Computed values

crystal  symmetry  functional  density [g/cm³]  energy above competing phases [meV/atom]  cohesive energy [eV/atom]  states at Fermi level [per eV per atom]
Sc6Si  Cmcm  DFT (r2SCAN)  3.01  94  4.33  0.99